DFT results

| Crystal | Space group | Functional | Result |
|---|---|---|---|
| Fe(H2PO2)3 | R-3 | r2SCAN+rVV10 | effective mass of electrons in the (001) plane 46 m_e |
| ZrHSeBr | R3m | r2SCAN+rVV10 | effective mass of electrons in the (001) plane 1.5 m_e; m_e* along c 0.57 m_e |